Task: estimate the r2SCAN+rVV10 on rescaled rev-vdW-DF2 geometries result for Sb in place of one Si atom 0.6 Å below the Si-terminated hexagonal MoSi2(10-11) surface (remark: the same calculation in rev-vdW-DF2 missed its lab check on pure metals).
Answer: substitution energy of Sb for Si (Sb referenced to gas-phase SbH3 minus 3/2 H2, Si to solid Si) -1.79 eV and E_segr from a like site at 4.5 Å depth to this site (negative if exothermic) -2.63 eV